DFT results

1. Pr₈YGa [No. 123]: r2SCAN (remark: 4f moments left out) maximum on-site magnetic moment 0.25 Bohr magnetons, net magnetization 0.00 T, absolute spin polarisation at the Fermi level 0.00 %
2. γ-silver(I) iodide, carriers: holes: a model fitted to full electron-phonon transport (PBEsol, on bands fitted to HSE06's, with spin-orbit coupling) optimal orientation-averaged p-type S²σ from a model fitted to full e-ph matrix elements 12 μW/(cm K²)
3. CaCuZn₄ [No. 187]: r2SCAN phonon-limited resistivity at room temperature along the most conductive direction (r2SCAN) 11.23 μΩ·cm, r2SCAN electrical resistivity anisotropy ratio (max/min) 1.82, Ziman resistivity ρe-ph at T = 77 K (r²SCAN) 2.94 μΩ·cm, phonon-limited (1/ρ)(dρ/dT) at room temperature from r2SCAN 0.352 % per K, electron transport lifetime τtr at room temperature (Drude model, r2SCAN) 7.5 fs, Drude plasma frequency calculated with r2SCAN 6.38 eV
4. ZrMoGe [No. 64]: r2SCAN crystal density 8.12 g/cm^3, ΔE vs. competing phases 35 meV/atom, E_coh 5.68 eV per atom, DOS(EF) 0.57 per eV per atom